Simulation summary

Q: What does SG4 give for Sn6CuSb2 (space group P-62m, #189) (constrained to the CuIn6Sb2 lattice) (remark: doubtful)?
A: The density of states within about 0.2 eV of the Fermi level is 0.449 states/eV per atom.